DFT results

Crystal	Symmetry	Case	Theory	Remark	Result
3C-CSi	-	W_C, charge +2, W relaxed off the site	PBEsol	from a small supercell, whose images affect the defect strongly	length of each of the 3 shortest W–Si contacts, counting neighbors of W and of its unrelaxed position 2.28 Å; W–Si bond-stretching force constant k (3 closest Si among the neighbours of W and of its original site) 18.5 eV/Å²; length of each of the 3 shortest W–C contacts, counting neighbors of W and of its unrelaxed position 2.33 Å; W–C bond-stretching force constant k (3 closest C among the neighbours of W and of its original site) 5.5 eV/Å²; W–Si distance (4th nearest Si among the neighbors of W and of its original site) 2.69 Å; stretching constant k(W–Si) for the 4th nearest Si among atoms neighboring W or its starting site 3.9 eV/Å²
a-Al2O3 with an OH site density of 7.2 sites/nm²	-	reaction [C2H3O2]* + WF6 → F* + [C2H3O2]WF5* at a full inhibitor layer of acetic acid (bound by AcOH + OH* → C2H3O2* + H2O; 5.4 per nm²), 1.11 nm² cell	rev-vdW-DF2//r2SCAN+rVV10	not checked against measurements; an unconfirmed saddle; one patch of a glass that a learned potential made; other bonds change too; the reference layer relaxed to a lower form; the slab has a lower form	TS energy relative to separated reactants 1.18 eV; Ea from the adsorbed state 1.46 eV
amorphous InZnO_x (In/Zn = 2/1)	-	O atom (bonded to 3 In and 1 Zn at 2.08 to 2.19 Å), defect-free, quenched sample 1	HSE06 on r2SCAN geometries	such values missed their lab check; a learned potential made the glass	¹⁷O quadrupole coupling constant (C_Q) 1.71 MHz
the reaction W(N(CH3)2)2* → W(N(CH3)2)* + N(CH3)2* on Si-terminated tetragonal WSi2(112)	-	-	rev-vdW-DF2	-	stretched W-N bond length in the TS geometry (bond breaking) 2.92 Å; modulus of the imaginary harmonic frequency of the transition structure on a rigid slab 22 cm-1; net Bader charge of the adsorbate at the transition state -0.46 e; zero-point vibrational energy correction to the forward reaction barrier -0.05 eV
reaction Cu(P(CH3)3)(acac)* → Cu(acac)* + P(CH3)3* on Al-terminated θ-CuAl2(001)	-	acac: acetylacetonate	harmonic transition-state theory on r2SCAN+rVV10//rev-vdW-DF2	the same calculation in rev-vdW-DF2 missed its lab check on barriers; the barrier may be far too high, as the path may not begin at the reactant's lowest pose	log10 of the reactive sticking probability at 300 °C 0.0
gas-phase adduct of RhCl(CO)2 with HI preceding oxidative addition to form RhHClI(CO)2	-	singlet	r2SCAN-D4//ωB97X-D3(BJ)	not checked against measurements	enthalpy change from the free reactants at 298 K -73.5 kJ/mol
amorphous In-Ga-Zn oxide (In:Ga:Zn = 4:1:1)	-	In atom (neighbours O at 2.07, 2.08, 2.15 and 2.18 Å; nearest metal In at 3.16 Å; 1.89 Å from the defect) with the most spin in its sphere at an O vacancy holding one H (charge 0; as H on metal; the missing O was bonded to 3 In and 1 Ga; nearest metals In at 1.8 Å, In at 1.9 Å, In at 2.5 Å, In at 3.3 Å and In at 3.4 Å)	HSE06 on r2SCAN geometries	not checked against measurements; a learned potential made the glass; it may ionize in a larger cell; this method's Ga and In couplings were 30 to 70% too small in two measured radicals; the isotropic part lacks core polarization; this form is never the stable one in HSE06	isotropic ¹¹⁵In HFCC 1840 MHz; principal value of A(¹¹⁵In) with the smallest magnitude 1779 MHz; second-strongest principal hyperfine coupling to the indium-115 nucleus 1784 MHz; ¹¹⁵In A-tensor principal value (largest by absolute value) 1957 MHz
AlLi	Fd-3m, no. 227	Al_i	PBEsol + defect scattering theory	not checked against measurements; may not be converged with the cell's size; a host atom left its site as it relaxed; another form has nearly the same energy	dilute-limit defect resistivity per at.% 38.3 μΩ cm per at.%
one Ir adatom at the A step of Rh(111), the step with a square microfacet	-	-	transition-state theory on RPBE with PBEsol's prefactor	the same calculation in r2SCAN+rVV10 missed its lab check on barriers; the adatom is metastable, as it's lower once it enters or rearranges the surface	k_terrace per path for hopping (T = 25 °C) 2.4e+08 s⁻¹; k_terrace per path for hopping (T = 100 °C) 1.5e+09 s⁻¹; k_terrace per path for hopping (T = 250 °C) 1.2e+10 s⁻¹; k_terrace per path for hopping (T = 400 °C) 4e+10 s⁻¹
zincite (OZn)	-	Mg_Zn, neutral, 1e20 defects/cm³, averaged over directions	HSE06 (partly with r2SCAN force constants) + T-matrix and Boltzmann transport	the same calculation in r2SCAN missed its lab check	loss of lattice thermal conductivity (LTC) at room temperature 9.3 %; increase in inverse thermal conductivity at room temperature 1.9 m K/kW
gas-phase reaction TaEt5 + H2S → TaEt4(SH) + C2H6	-	-	transition-state theory on ωB97M-V//PBE0-D3(BJ)	not checked against measurements; the barrier from the reactants' complex may be much higher	log10 k_eff (s⁻¹) per molecule at 100 Pa co-reactant pressure and 200 °C -1.9; log10 k_eff (s⁻¹) per molecule at 100 Pa co-reactant pressure and 300 °C -1.3; log10 k_eff (s⁻¹) per molecule at 100 Pa co-reactant pressure and 400 °C -0.9
zincblende SeZn	-	Sn_Se	r²SCAN	the spin is unsure	N_unpaired (q = +4) 0.0; N_unpaired (q = -1) 1; N_unpaired (q = -2) 0.0
HfO2 in the antipolar Pbca structure, dual-substituted on the cation sublattice with 3.12% Al and 3.12% Nb	-	stress-free, one quasi-random Hf30AlNbO64 cell	HSE06 on r2SCAN+rVV10 geometries	not checked against measurements	ΔE relative to the polar Pca2_1 phase -6.5 meV per formula unit
low-density amorphous InGaZnO4 (4.75 g/cm³)	-	O atom (of a hydroxyl; neighbours In at 2.06 Å (which has 4 O), In at 2.30 Å (5 O); H at 0.968 Å; 0.97 Å from the defect) at interstitial H (charge +1; as a hydroxyl; nearest metals In at 2.6 Å, In at 2.6 Å, Zn at 3.7 Å, Zn at 3.7 Å and Zn at 3.8 Å), 1 eV broadening, energy scale calibrated to ZnO's measured peak	r2SCAN with half a core hole	such values missed their lab check; a learned potential made the glass	photon energy of the 5th of 5 absorption maxima at the oxygen K edge 546.8 eV
an α-In2Se3-type monolayer of In2Se3	-	at -4% biaxial strain, in a form that is polar, but stacked as AbBaC, on the polar form's lattice	r2SCAN+rVV10	not checked against measurements	energy relative to the polar form 13.71 meV per 5-atom cell
gaseous SnCl4(PMe3)⁺	-	doublet, in loosely held pieces, cation of: tetrachloro(trimethylphosphine)tin	ωB97X-D3(BJ)	-	minimum Sn-Cl distance 2.246 Å; Sn-P internuclear distance 3.562 Å